LAK on r²SCAN geometries gives an O atom (bonded to 4 Zn; 2.77 Å from the defect) at an O vacancy holding two H (charge +2; as one H on metal and a hydroxyl; the missing O was bonded to 4 Zn; nearest metals Zn at 1.9 Å, Zn at 2.0 Å, Zn at 2.4 Å, Zn at 2.7 Å and Zn at 3.5 Å) in amorphous Ga-Zn oxide (Ga:Zn = 1:5) (remark: such values missed their lab check; a learned potential made the glass) a quadrupole coupling C_Q of ¹⁷O of 4.08 MHz.

r2SCAN gives an O atom (bonded to 4 In at 2.12 to 2.20 Å) in amorphous-phase In₂O₃ (defect-free, quenched sample 5) (remark: such values missed their lab check; a learned potential made the glass) a quadrupole coupling C_Q of ¹⁷O of -2.33 MHz and a field-gradient asymmetry η of 0.35.

HSE06 on r²SCAN geometries predicts that an O atom (bonded to 3 Ga; to 4 Ga without the defect; 3.97 Å from the defect) at an O vacancy holding two H (charge +2; as one H on metal and a hydroxyl; the missing O was bonded to 2 Ga and 1 Zn; nearest metals Ga at 1.7 Å, Zn at 2.0 Å, Ga at 2.5 Å, Zn at 2.9 Å and Ga at 3.1 Å) in a-GaZnO (Ga:Zn = 2:1) (remark: such values missed their lab check; a learned potential made the glass; includes a lasting rearrangement of the glass) has a quadrupole coupling C_Q of ¹⁷O of 5.71 MHz.

r2SCAN predicts that an O atom (bonded to 1 In, 1 Ga and 1 Zn; 3.21 Å from the defect) at an O vacancy holding two H (charge +2; as one H on metal and a hydroxyl; the missing O was bonded to 1 In, 1 Ga and 2 Zn; nearest metals Zn at 1.9 Å, Zn at 2.0 Å, Ga at 2.2 Å, In at 2.4 Å and Ga at 3.5 Å) in amorphous In-Ga-Zn oxide (In:Ga:Zn = 1:4:1) (remark: such values missed their lab check; a learned potential made the glass; the structure isn't a minimum in HSE06) has a quadrupole coupling C_Q of ¹⁷O of 4.47 MHz and a field-gradient asymmetry η of 0.27.